Calculated properties

r2SCAN ΔSCF on r2SCAN+rVV10 geometries predicts that a Hf atom (in C8H21HfN2O; bonded to 2 N and O, and to 2 O of the surface) of the adsorbed product of the step O-Hf(NEt2)3* + H2O → O-Hf(NEt2)2(OH)* + HNEt2 (earlier: Hf(NEt2)4 binds at O-H and loses NEt2 as HNEt2) on (-111)-oriented monoclinic HfO2 after surface hydroxylation (2.3 × 10¹⁴ terminal and 2.3 × 10¹⁴ bridging OH groups/cm²) (coverage 0.76 per nm²) (remark: not checked against measurements; the product may have lower forms; less sure for a transition metal in a compound) has a core-level Hf 4f7/2 binding-energy shift (relative to Hf bonded to 4 N in gaseous Hf(NEt2)4) of 0.84 eV, an initial-state part of the Hf 4f7/2 shift (relative to Hf bonded to 4 N in gaseous Hf(NEt2)4) of 1.48 eV and a final-state (screening) part of the Hf 4f7/2 shift (relative to Hf bonded to 4 N in gaseous Hf(NEt2)4) of -0.64 eV.